Within r2SCAN with HSE06 band edges, iron replacing tantalum (Fe_Ta) in LiNbO3-type lithium tantalate (remark: a further charge may be stable; the carriers may be the host's own; a charge may not be stable; this method missed its lab check) is found to have a most positive stable charge state of 5 e.
The oxygen–magnesium complex (O_N–Mg_Al) in wurtzite aluminum nitride (space group P63mc) (charge +1, spin 1/2, about Cs symmetry, nucleus: Mg with 3 N at 1.98 to 2.21 Å and 1 O at 2.02 Å, part of the defect, 2.21 Å from the atom with the most spin) was studied in PBEsol on HSE06 geometries, where its N↑ − N↓ in the atom's Voronoi cell equals 0.019 electrons.